At the DD-r2SCAN level, Cl on As's site in zinc-blende GaAs in F-43m (net spin 0 μB at charge +2 and 1 μB at charge +1) (remark: one charge is never the lowest (negative U); from an extrapolated curve; such barriers missed their lab check, and real ones can be far lower) shows a classical electron capture barrier at charge +2 from the configuration coordinate diagram of 0.01 eV and a height of the crossing point above the initial-state minimum in the configuration coordinate diagram, hole capture at q = +1 of 0.25 eV.
At the hybrid DFT (HSE06) level, a vacant La site in rhombohedral lanthanum aluminate in R-3c (net spin 3 μB at charge 0 and 2 μB at charge -1) (remark: the spin is unsure; the carrier changes its orbital on the way; from an extrapolated curve; such barriers missed their lab check, and real ones can be far lower) shows a height of the crossing point above the initial-state minimum in the configuration coordinate diagram, hole capture at q = -1 of 0.06 eV and a Marcus-theory energy barrier to hole capture, initial charge -1 of 0.07 eV.
At the DD-r2SCAN level, Ti-site Tc in rutile titanium dioxide in P42/mnm (net spin 1 μB at charge +2 and 2 μB at charge +1) (remark: depends on the cell's size; the host also self-traps holes; such barriers missed their lab check, and real ones can be far lower) shows a height of the crossing point above the initial-state minimum in the configuration coordinate diagram, hole capture at q = +1 of 0.10 eV and a Marcus-theory energy barrier to hole capture, initial charge +1 of 0.07 eV.
According to hybrid DFT (HSE06), the Ca–vacancy complex (Ca(Ga)–Vac(Ga)) in monoclinic gallium oxide (on the Ga site with 4 O neighbours at a mean 1.84 Å and the Ga site with 4 O neighbours at a mean 1.84 Å, net spin 4 μB at charge +2 and 3 μB at charge +1, in a metastable form at charge +1) (remark: it has rearranged away from the named sites; one charge is never the lowest (negative U); the same atoms are lower as another defect; the spin is unsure; the carrier changes its orbital on the way; from an extrapolated curve; such barriers missed their lab check, and real ones can be far lower) has a classical electron capture barrier at charge +2 from the configuration coordinate diagram of 0.84 eV and a Marcus-theory energy barrier to electron capture, initial charge +2 of 0.98 eV.
At the hybrid DFT (HSE06) level, Zr-site Be in m-zirconia (net spin 0 μB at charge 0 and 1 μB at charge -1, in a metastable form at charge 0) (remark: it has rearranged away from the named sites; the same atoms are lower as another defect; one charge is never the lowest (negative U); from an extrapolated curve; such barriers missed their lab check, and real ones can be far lower) shows a classical electron capture barrier at charge 0 from the configuration coordinate diagram of 0.01 eV and a Marcus-theory energy barrier to electron capture, initial charge 0 of 0.01 eV.
According to hybrid DFT (HSE06), the F–Sc complex (F(N)–Sc(Ga)) in gallium nitride (net spin 1 μB at charge +1 and 0 μB at charge 0) (remark: one charge is never the lowest (negative U); it has rearranged away from the named sites; from an extrapolated curve; such barriers missed their lab check, and real ones can be far lower) has a height of the crossing point above the initial-state minimum in the configuration coordinate diagram, hole capture at q = 0 of 0.31 eV.
According to DD-r2SCAN, the Hf–vacancy complex (Hf(Si)–Vac(N)) in beta-silicon nitride (on the N site with 3 Si neighbours at a mean 1.73 Å, net spin 1 μB at charge +2 and 0 μB at charge +1) (remark: one charge is never the lowest (negative U); one vibration describes it poorly; such barriers missed their lab check, and real ones can be far lower) has a height of the crossing point above the initial-state minimum in the configuration coordinate diagram, hole capture at q = +1 of 0.10 eV.
According to HISS, the W–H complex (W(Hf)–H(i)) in ordered Hf0.5Zr0.5O2 in Pc (net spin 0 μB at charge +3 and 1 μB at charge +2) (remark: the pair isn't bound at some charges; from an extrapolated curve; such barriers missed their lab check, and real ones can be far lower) has a classical electron capture barrier at charge +3 from the configuration coordinate diagram of 1.28 eV.
At the hybrid DFT (HSE06) level, a vacant Al site in aluminum arsenide (net spin 1 μB at charge -2 and 0 μB at charge -3) (remark: such barriers missed their lab check, and real ones can be far lower) shows a classical electron capture barrier at charge -2 from the configuration coordinate diagram of 0.09 eV, a Marcus-theory energy barrier to electron capture, initial charge -2 of 0.13 eV and a Marcus-theory energy barrier to hole capture, initial charge -3 of 0.86 eV.
At the DFT (r2SCAN) level, the H–O complex (H(i)–O(i)) in zinc-blende Si0.5Ge0.5 (an ordered alloy, net spin 0 μB at charge +1 and 1 μB at charge 0, in a metastable form at charge +1) (remark: one charge is never the lowest (negative U); the carrier moves to other atoms on the way, and a lower barrier may exist; one vibration describes it poorly; such barriers missed their lab check, and real ones can be far lower) shows a height of the crossing point above the initial-state minimum in the configuration coordinate diagram, hole capture at q = 0 of 0.24 eV.
According to hybrid DFT (HSE06), Ga on Zn's site next to a vacancy of In in InGaZnO4 in P2/m (with its cations ordered, on the In site with 6 O neighbours at a mean 2.19 Å, net spin 1 μB at charge -1 and 0 μB at charge -2) (remark: such barriers missed their lab check, and real ones can be far lower) has a classical electron capture barrier at charge -1 from the configuration coordinate diagram of 0.05 eV.
According to DFT (r2SCAN), the C–vacancy complex (C(O)–Vac(O)) in alpha-alumina (net spin 1 μB at charge -1 and 0 μB at charge -2, in a metastable form at charge -1) (remark: from an extrapolated curve; such barriers missed their lab check, and real ones can be far lower) has a height of the crossing point above the initial-state minimum in the configuration coordinate diagram, hole capture at q = -2 of 2.17 eV.
At the DFT (r2SCAN) level, the Sn–Ni complex (Sn(Si)–Ni(i)) in silicon (net spin 1 μB at charge +1 and 0 μB at charge 0) (remark: the pair isn't bound at some charges; one charge would lose its carrier to a band; depends on the cell's size; such barriers missed their lab check, and real ones can be far lower) shows a height of the crossing point above the initial-state minimum in the configuration coordinate diagram, hole capture at q = 0 of 0.06 eV and a Marcus-theory energy barrier to hole capture, initial charge 0 of 0.06 eV.
According to HISS, O-site P in rutile tin dioxide in P42/mnm (net spin 1 μB at charge +4 and 0 μB at charge +3) (remark: it has rearranged away from the named sites; one charge is never the lowest (negative U); the same atoms are lower as another defect; an unsure charge correction; from an extrapolated curve; such barriers missed their lab check, and real ones can be far lower) has a classical electron capture barrier at charge +4 from the configuration coordinate diagram of 0.01 eV, a Marcus-theory energy barrier to electron capture, initial charge +4 of 0.00 eV and a Marcus-theory energy barrier to hole capture, initial charge +3 of 2.02 eV.
According to DD-r2SCAN, Cd-site Pd in cadmium telluride (net spin 3 μB at charge +1 and 2 μB at charge 0) (remark: from an extrapolated curve; such barriers missed their lab check, and real ones can be far lower) has a height of the crossing point above the initial-state minimum in the configuration coordinate diagram, hole capture at q = 0 of 0.01 eV.
According to HISS, the O–Sc complex (O(C)–Sc(Si)) in 4H-silicon carbide (on the hexagonal site of C and the quasi-cubic site of Si, net spin 1 μB at charge 0 and 0 μB at charge -1) (remark: such barriers missed their lab check, and real ones can be far lower) has a classical electron capture barrier at charge 0 from the configuration coordinate diagram of 0.00 eV, a Marcus-theory energy barrier to electron capture, initial charge 0 of 0.00 eV and a Marcus-theory energy barrier to hole capture, initial charge -1 of 1.95 eV.